First-principles data

At the DFT (PBEsol) level, tetragonal SrCa2Ga (P4/mmm) shows a bulk elastic modulus of 22 GPa.
According to DFT (LDA), cubic MgRhPdZn (F-43m) (remark: without LO-TO splitting) has a highest Γ-point phonon frequency of 315 cm^-1.
According to DFT (PBEsol), orthorhombic GaAl4P2As3 (Imm2) (remark: without LO-TO splitting) has a highest Γ-point phonon frequency of 438 cm^-1.
At the RS-DDH level, orthorhombic perovskite BaTiO3 shows a calculated minimum direct energy gap of 4.445 eV. Experimentally, BaTiO3 (tetragonal, P4mm) has a smallest direct gap of 3.13 eV (single crystal, 298 K, from k^2 extrapolation, optical absorption edge).
According to PET-OMat-S (machine-learned potential), tetragonal CdCN2 (I-42d) has a shear modulus (VRH average) of 8.36 GPa, an E_Hill of 23.69 GPa, a stiffness matrix element C11 of 44.40 GPa, a stiffness matrix element C12 of 37.52 GPa, a stiffness matrix element C13 of 55.62 GPa and a stiffness matrix element C33 of 125.8 GPa.
At the HISS level, trigonal Co2Ga3 (P-3m1) shows a DOS within ~0.2 eV of EF of 0.551 states/eV per atom, a shear modulus (VRH average) of 73.13 GPa, an E_Hill of 192.3 GPa, a stiffness matrix element C11 of 282.2 GPa, a stiffness matrix element C12 of 130.5 GPa and a stiffness matrix element C13 of 92.45 GPa.
According to HSE06+D3(BJ), trigonal In5GaSe3S3 (P3m1) (+1.5% biaxial strain in the (0001) plane) has a calculated minimum direct energy gap of 1.065 eV, a strain energy of 3.612 meV atom⁻¹ and an avg. in-plane stress (+ = tension) of 1.455 GPa.
According to Stillinger-Weber (force field), monoclinic CdHgZnSe3 (Cm) has a speed of sound (shear waves, polycrystal) of 1.965 km/s and a Debye temperature from elastic wave velocities of 220.7 K.
At the DFT (r2SCAN) level, monoclinic Ca3PCl3 (Pm) (on the lattice of Cd3PCl3) shows a calculated minimum direct energy gap of 2.364 eV.
At the DFT (r2SCAN) level, monoclinic CsVS2 (C2/c) (remark: doubtful: the run may have ended in a false, metastable or unconverged electronic or spin state) shows a lowest zone-center optical phonon frequency (negative if imaginary) of -589.6 cm^-1.
According to SevenNet-0 (machine-learned potential), triclinic Ge3Se4O2 (P1) has an atomic volume of 24.7 Å³/atom.
According to DFT (r2SCAN), trigonal SnSiC (P-3m1) has a lowest zone-center optical phonon frequency (negative if imaginary) of 76.89 cm^-1.
According to DFT (r2SCAN), tetragonal TaIr2Cu (P4/mmm) (on the lattice of TaCo2Cu) has a DOS within ~0.2 eV of EF of 0.129 states/eV per atom, an orientationally averaged unscreened plasma frequency of 4.167 eV, an in-plane Drude plasma frequency of 4.301 eV, a Drude ħω_p (c-axis component) of 3.884 eV, a directionally averaged resistivity–mean free path product of 23.45 10⁻¹⁶ Ω m² and a basal-plane ρλ of 22.18 10⁻¹⁶ Ω m².
According to HISS, rhombohedral LuInSe2 (R3m) (+1% biaxial strain in the (0001) plane, other dimensions held) has a lowest zone-center optical phonon frequency (negative if imaginary) of 36.18 cm^-1.
At the WC level, CsH2N (P21/m) shows an atomic volume of 17.0 Å³/atom.
According to DFT (r2SCAN), tetragonal HfNbRuZn (I4/mmm) (remark: without LO-TO splitting) has a highest Γ-point phonon frequency of 218 cm^-1.